CaF6Sn (P-31c) by r2SCAN+rVV10 => m*_DOS,e 0.71 m₀, hole DOS mass 28.63 m₀, minimum energy separation to the next conduction band for states near the CBM 0.81 eV, minimum directional electron effective mass 0.70 m₀, largest principal value of the conduction-band effective mass tensor 0.73 m₀, energy of the lowest opposite-spin conduction state above the conduction band minimum 0.00 eV
O4Pb2Zr (P4_2/mbc) by a calculation of effective masses (r2SCAN on HSE06's structure, without spin-orbit coupling) => m*_DOS,e 0.58 m₀, hole DOS mass 3.19 m₀, average effective mass of holes 1.44 m₀, minimum energy separation to the next conduction band for states near the CBM 0.56 eV, minimum directional electron effective mass 0.32 m₀, largest principal value of the conduction-band effective mass tensor 0.81 m₀
Be2GaN4P (Pnma) by r2SCAN, without spin-orbit coupling, at 300 K => m*_DOS,e 0.44 m₀, hole DOS mass 3.06 m₀
AlBLi2S4 (I-4) by a calculation of effective masses (r2SCAN on HSE06's structure, without spin-orbit coupling) => m*_DOS,e 0.44 m₀, hole DOS mass 1.27 m₀, average effective mass of holes 1.14 m₀, minimum energy separation to the next conduction band for states near the CBM 1.72 eV, minimum directional electron effective mass 0.40 m₀, largest principal value of the conduction-band effective mass tensor 0.47 m₀
Ag6AuBi5Cl36Cs12 (C2/m) by r2SCAN, at 300 K => m*_DOS,e 5.98 m₀, hole DOS mass 0.78 m₀
NdCuO2 (R-3m) by r2SCAN => m*_DOS,e 1.53 m₀, hole DOS mass 5.19 m₀, average effective mass of holes with the r²SCAN functional 2.35 m₀, minimum energy separation to the next conduction band for states near the CBM 1.53 eV, minimum directional electron effective mass 0.62 m₀, largest principal value of the conduction-band effective mass tensor 0.72 m₀
Bi2C2O13Rb4Si2 (C2) by r2SCAN+rVV10 => m*_DOS,e 1.04 m₀, hole DOS mass 3.90 m₀, minimum energy separation to the next conduction band for states near the CBM 0.14 eV, minimum directional electron effective mass 0.84 m₀, largest principal value of the conduction-band effective mass tensor 1.42 m₀, energy of the lowest opposite-spin conduction state above the conduction band minimum 0.00 eV
gallium(III) arsenate (GaAsO4) (P2/c) by r2SCAN+rVV10 => m*_DOS,e 0.40 m₀, hole DOS mass 10.35 m₀, minimum energy separation to the next conduction band for states near the CBM 1.43 eV, minimum directional electron effective mass 0.38 m₀, largest principal value of the conduction-band effective mass tensor 0.43 m₀, energy of the lowest opposite-spin conduction state above the conduction band minimum 0.00 eV
CaMg7Ni2O10 (C2/m) by r2SCAN+U+rVV10, without spin-orbit coupling, at 300 K => m*_DOS,e 4.14 m₀, hole DOS mass 7.13 m₀
F6GaTl (R-3) by r2SCAN+rVV10 => m*_DOS,e 0.56 m₀, hole DOS mass 10.46 m₀, minimum directional electron effective mass 0.53 m₀, largest principal value of the conduction-band effective mass tensor 0.60 m₀, energy of the lowest opposite-spin conduction state above the conduction band minimum 0.00 eV, smallest separation ΔE_min to the next band for near-edge hole states 0.04 eV
carborundum (SiC) (Pbam) by r2SCAN => m*_DOS,e 0.85 m₀, hole DOS mass 1.13 m₀, minimum energy separation to the next conduction band for states near the CBM 0.94 eV, minimum directional electron effective mass 0.31 m₀, largest principal value of the conduction-band effective mass tensor 1.02 m₀, energy of the lowest opposite-spin conduction state above the conduction band minimum 0.00 eV; vs expt.: SiC (α, P63mc): electron mass = 0.6 m_e (averaged effective mass)
B3Ga2O9Tl (C2/c) by r2SCAN+rVV10 => m*_DOS,e 0.61 m₀, hole DOS mass 12.48 m₀, minimum energy separation to the next conduction band for states near the CBM 0.67 eV, minimum directional electron effective mass 0.50 m₀, largest principal value of the conduction-band effective mass tensor 0.98 m₀, energy of the lowest opposite-spin conduction state above the conduction band minimum 0.00 eV
Zn2GeO4 (R-3) by r2SCAN+rVV10 => m*_DOS,e 0.30 m₀, hole DOS mass 9.04 m₀, minimum energy separation to the next conduction band for states near the CBM 2.73 eV, minimum directional electron effective mass 0.29 m₀, largest principal value of the conduction-band effective mass tensor 0.32 m₀, energy of the lowest opposite-spin conduction state above the conduction band minimum 0.00 eV
Ge6IrNbO24Zn8 (P-1) by r2SCAN, without spin-orbit coupling, at 300 K => m*_DOS,e 0.38 m₀, hole DOS mass 7.19 m₀
beryllium silicon nitride (BeSiN2) (P4_12_12) by r2SCAN => m*_DOS,e 0.80 m₀, hole DOS mass 1.53 m₀, minimum energy separation to the next conduction band for states near the CBM 0.13 eV, minimum directional electron effective mass 0.45 m₀, largest principal value of the conduction-band effective mass tensor 0.64 m₀, energy of the lowest opposite-spin conduction state above the conduction band minimum 0.00 eV
Cs2GeSe3 (C2/m) by r2SCAN+rVV10, without spin-orbit coupling, at 300 K => m*_DOS,e 1.83 m₀, hole DOS mass 2.16 m₀
BeLi2Se4Si (I-4) by r2SCAN => m*_DOS,e 0.42 m₀, hole DOS mass 0.69 m₀, minimum energy separation to the next conduction band for states near the CBM 0.55 eV, minimum directional electron effective mass 0.43 m₀, largest principal value of the conduction-band effective mass tensor 0.44 m₀, energy of the lowest opposite-spin conduction state above the conduction band minimum 0.00 eV
Cl5H2K3Mn2 (Immm) by r2SCAN+rVV10 => m*_DOS,e 11.75 m₀, hole DOS mass 7.27 m₀, minimum energy separation to the next conduction band for states near the CBM 0.00 eV, minimum directional electron effective mass 6.13 m₀, largest principal value of the conduction-band effective mass tensor 35.42 m₀, energy of the lowest opposite-spin conduction state above the conduction band minimum 0.00 eV
BaO4Pb3 (P-62c) by r2SCAN => m*_DOS,e 0.42 m₀, hole DOS mass 2.07 m₀, average effective mass of holes with the r²SCAN functional 1.30 m₀, minimum energy separation to the next conduction band for states near the CBM 0.08 eV, minimum directional electron effective mass 0.32 m₀, largest principal value of the conduction-band effective mass tensor 0.76 m₀
NaLu2AgO4 (P-3m1) by r2SCAN+rVV10 => m*_DOS,e 0.75 m₀, hole DOS mass 12.86 m₀, minimum energy separation to the next conduction band for states near the CBM 1.59 eV, minimum directional electron effective mass 0.58 m₀, largest principal value of the conduction-band effective mass tensor 0.97 m₀, energy of the lowest opposite-spin conduction state above the conduction band minimum 0.00 eV
Be2S3Zn (Cc) by r2SCAN => m*_DOS,e 0.44 m₀, hole DOS mass 1.39 m₀, minimum energy separation to the next conduction band for states near the CBM 1.03 eV, minimum directional electron effective mass 0.31 m₀, largest principal value of the conduction-band effective mass tensor 0.78 m₀, energy of the lowest opposite-spin conduction state above the conduction band minimum 0.00 eV
BiO36Pb17Ti6 (Cm) by r2SCAN+rVV10, without spin-orbit coupling, at 300 K => m*_DOS,e 2.92 m₀, hole DOS mass 5.01 m₀
Ag20Bi3F32Ru (I-4) by r2SCAN, without spin-orbit coupling, at 300 K => m*_DOS,e 13.57 m₀, hole DOS mass 21.24 m₀
ClMgSbSr (R-3m) by r2SCAN+rVV10, without spin-orbit coupling, at 300 K => m*_DOS,e 1.01 m₀, hole DOS mass 2.66 m₀